First-principles data

- CdGa₄Sb₄Se [R3m, #160], Sb vacancy defect, site 3a at 0 0 0.95: r2SCAN+rVV10 with HSE06 band edges (remark: further charges may be stable) number of unpaired electrons in the 0 charge state 1, number of unpaired electrons in the -1 charge state 0.00, number of unpaired electrons in the -2 charge state 1